DFT results

crystal & case & functional & remark & lg(A/s⁻¹) for the forward reaction of the adsorbed reactant, T = 250 °C & lg(k/s⁻¹) for the reaction starting from the adsorbed state, 250 °C \\
\hline
W (110), bare & reaction Mo(NtBu)2(NMe2)2 → Mo(NtBu)(NMe2)2* + NtBu* (Mo(NtBu)2(NMe2)2 = bis(tert-butylimido)bis(dimethylamido)molybdenum) at a full inhibitor layer of 3-hexyne (bound by hexyne → C6H9* + ½ H2; 3.4 per nm²), less one molecule per cell,, 1.48 nm² cell, gas at 10 Pa & transition-state theory on r2SCAN+rVV10 & not checked against measurements; from a constrained structure, not a true saddle; with estimated vibrations & 9.2 & -38.7 \\